With PBEsol, we obtain for Se<sub>As</sub> (site 1 of 2) in ordered GaAs<sub>0.75</sub>Sb<sub>0.25</sub> in Pmm2 (substituted fraction x = 1/12) (remark: doubtful) an energy of substitution of 0.26 eV.
Calculations on AsGa<sub>3</sub>NP(010) surface in Imm2 (7.4 Å slab) with r²SCAN yield an E<sub>surf</sub> of 0.73 J/m^2.
With BEEF-vdW, we obtain for Al<sub>5</sub>Ni<sub>2</sub>RuTi<sub>2</sub> in P4/mmm (remark: doubtful: it includes the strain energy of another functional's geometry) a formation energy of -0.57 eV atom⁻¹.
With HSE06, we obtain for Ga<sub>2</sub>LaSc<sub>2</sub>(100) surface in I4/mmm (4.4 Å slab) a density of electronic states g(E) within roughly 0.2 eV on either side of the Fermi level of 0.960 states/eV per atom.